DFT results

## TiO2 (titanium(IV) oxide) [P6_222], -1% biaxial strain in the (10-10) plane
Buckingham (force field) results
energy relative to the unstrained cell: 0.787 meV/atom
mean in-plane stress, positive in tension: -0.581 GPa

## ordered Zr0.5Ti0.5Se2 [P-3m1], on the lattice of ZrTiS4
r2SCAN+rVV10 results
computed band gap: 0.0 eV